Relaxed structures from a DFT study of (benzene)(1,3-cyclohexadiene)ruthenium adsorbed on TiN(111), with a full layer of O in the places of the next N, and H on one O in three

They can include metastable forms and reference structures, such as a clean host or a free molecule. Learned potentials proposed many of the starting structures, and made any amorphous part.

A slab (C12H18N36O24RuTi48), relaxed in r2SCAN+rVV10 with the first 48 atoms held:
139
Lattice="10.3475 0 0 -5.1737 8.9612 0 0 0 31" pbc="T T F"
O 1.725 0 5
O 6.898 0 5
O -0.862 1.494 5
O 4.311 1.494 5
O 1.725 2.987 5
O 6.898 2.987 5
O -0.862 4.481 5
O 4.311 4.481 5
O -3.449 5.974 5
O 1.725 5.974 5
O -0.862 7.468 5
O 4.311 7.468 5
Ti 3.449 0 5.95
Ti 8.623 0 5.95
Ti 0.862 1.494 5.95
Ti 6.036 1.494 5.95
Ti -1.725 2.987 5.95
Ti 3.449 2.987 5.95
Ti 0.862 4.481 5.95
Ti 6.036 4.481 5.95
Ti -1.725 5.974 5.95
Ti 3.449 5.974 5.95
Ti -4.311 7.468 5.95
Ti 0.862 7.468 5.95
N 0 0 7.17
N 5.174 0 7.17
N 2.587 1.494 7.17
N 7.761 1.494 7.17
N 0 2.987 7.17
N 5.174 2.987 7.17
N -2.587 4.481 7.17
N 2.587 4.481 7.17
N 0 5.974 7.17
N 5.174 5.974 7.17
N -2.587 7.468 7.17
N 2.587 7.468 7.17
Ti 1.725 0 8.389
Ti 6.898 0 8.389
Ti -0.862 1.494 8.389
Ti 4.311 1.494 8.389
Ti 1.725 2.987 8.389
Ti 6.898 2.987 8.389
Ti -0.862 4.481 8.389
Ti 4.311 4.481 8.389
Ti -3.449 5.974 8.389
Ti 1.725 5.974 8.389
Ti -0.862 7.468 8.389
Ti 4.311 7.468 8.389
N 0.861 1.498 9.617
N 6.035 1.497 9.616
N -1.72 2.987 9.616
N 3.454 2.987 9.616
N 0.86 4.476 9.614
N 6.034 4.477 9.613
N -1.726 5.978 9.616
N 3.447 5.978 9.616
N -4.307 7.468 9.615
N 0.866 7.468 9.615
N -1.726 8.958 9.614
N 3.447 8.958 9.614
Ti 0.001 0 10.839
Ti 2.587 1.494 10.841
Ti 7.76 1.493 10.84
Ti 2.587 4.478 10.839
Ti 7.76 4.478 10.839
Ti 0 5.974 10.839
Ti 5.174 5.974 10.836
Ti 0.001 8.96 10.839
Ti 0 2.988 10.857
Ti 5.175 2.989 10.856
Ti -2.585 7.471 10.854
Ti 2.588 7.468 10.854
N -0.857 1.502 12.071
N 4.315 1.503 12.068
N 1.715 2.987 12.073
N 6.887 2.987 12.068
N -0.855 4.468 12.07
N 4.317 4.468 12.067
N -3.445 5.981 12.067
N 1.728 5.983 12.067
N -0.875 7.466 12.068
N 4.299 7.47 12.067
N -3.444 8.949 12.069
N 1.731 8.951 12.071
Ti 3.488 0.065 13.248
Ti 6.069 1.437 13.248
Ti 3.489 5.909 13.24
Ti 8.663 0.07 13.259
Ti 0.904 1.424 13.252
Ti 3.379 2.987 13.263
Ti 8.542 2.987 13.253
Ti 6.071 4.539 13.255
Ti 0.905 4.55 13.257
Ti -1.685 5.905 13.25
Ti 0.781 7.469 13.253
Ti 5.955 7.467 13.251
O 2.588 1.486 14.276
O 7.759 1.488 14.275
O 2.586 4.481 14.271
O 7.759 4.479 14.271
O -0.001 5.971 14.27
O 5.172 5.973 14.257
O -0.002 8.958 14.266
O 5.173 8.957 14.271
O -0.001 2.985 14.386
O 5.174 2.988 14.4
O -2.59 7.462 14.388
O 2.586 7.461 14.388
H -0.005 2.99 15.349
H 5.181 2.996 15.381
H -2.599 7.445 15.351
H 2.597 7.427 15.351
H 3.981 1.004 16.209
H 6.491 1.029 16.249
H 3.908 4.848 16.217
H 6.491 4.89 16.285
C 4.511 1.161 17.14
C 4.462 4.881 17.148
C 5.928 1.177 17.162
C 5.888 4.905 17.186
Ru 5.179 3.101 18.095
H 2.708 1.446 18.305
C 3.789 1.399 18.332
C 6.606 1.432 18.375
H 7.687 1.501 18.383
H 2.785 4.555 18.444
C 3.852 4.772 18.438
C 6.432 4.814 18.506
H 7.504 4.633 18.568
H 3.927 6.652 19.481
C 4.474 1.593 19.566
C 5.879 1.609 19.587
C 4.331 5.636 19.587
C 5.864 5.658 19.629
H 6.245 6.686 19.55
H 3.914 1.782 20.473
H 6.406 1.813 20.51
H 3.926 5.244 20.523
H 6.228 5.273 20.585
